DFT results

formula & symmetry & method & remark & ΔH$_{f}$ [eV atom⁻¹] & measured \\
\hline
AlB2-type HfB2 & P6/mmm & PBEsol & - & -1.09 & formation enthalpy = -80 kcal/mol (298 K) \\
CdZn$_{4}$O$_{5}$ & I$\bar{4}$m2 & AM05 & doubtful: it includes the strain energy of another functional's geometry & -1.27 & - \\
VW$_{3}$ & Cmmm & r2SCAN & - & -0.06 & - \\
Ge2InSbSe5 & R3m & LDA & doubtful: it includes the strain energy of another functional's geometry & -0.27 & - \\
Y2Mn2AlSb & Amm2 & SevenNet-l3i5 (machine-learned potential) & - & -0.36 & - \\
SrHg$_{2}$ & P6/mmm & LDA & - & -0.63 & - \\
BiSb & R3m & PET-OMat-S (machine-learned potential) & - & 0.02 & - \\
BaSr$_{2}$VO$_{5}$ & I4/mcm & PBE+U & - & -2.97 & - \\
beta-Zr$_{2}$N$_{2}$S & - & PET-MAD-S 1.6 (machine-learned potential) & - & -2.02 & - \\
Cd$_{2}$Mg$_{3}$Se$_{2}$Te$_{3}$ & Cm & SevenNet-l3i5 (machine-learned potential) & - & -0.81 & - \\
RuCo$_{2}$NiSi$_{8}$ & Cm & PET-OMat-S (machine-learned potential) & - & -0.39 & - \\
Zn2SSe & R-3m & WC & - & -0.48 & - \\
AlB$_{2}$N$_{3}$ & Fmm2 & r2SCAN+rVV10 & doubtful: it includes the strain energy of another functional's geometry & -1.10 & - \\
Re$_{2}$S$_{3}$Te & P3m1 & r2SCAN & doubtful: it includes the strain energy of another functional's geometry & -0.17 & - \\
Fe7Pt & Cmmm & MACE-MPA-0 (machine-learned potential) & - & -0.03 & - \\
K$_{2}$BiNbO$_{6}$ & Fm$\bar{3}$m & PW91 & doubtful: it includes the strain energy of another functional's geometry & -1.79 & - \\
double perovskite Cs$_{2}$CuBiCl$_{6}$ & - & r2SCAN & - & -1.56 & - \\
LiAgF$_{2}$ & R$\bar{3}$m & PBE+D3 & - & -2.05 & - \\
Au$_{4}$V$_{2}$O$_{7}$ & P$\bar{3}$m1 & PBE & - & -0.79 & - \\
BaCa$_{2}$PbS & P4/mmm & PBE & - & -1.03 & - \\
lead zirconium oxide (PbZrO$_{3}$) & P4mm & r2SCAN & - & -2.78 & - \\
TlAlZr$_{2}$O$_{6}$ & Amm2 & MACE-MPA-0 (machine-learned potential) & - & -2.73 & - \\
K$_{4}$InTaCl$_{12}$ & R$\bar{3}$m & r2SCAN & doubtful: it includes the strain energy of another functional's geometry & -1.85 & - \\
Ga3Al2P3Sb2 & R3m & PBE & doubtful: it includes the strain energy of another functional's geometry & -0.29 & - \\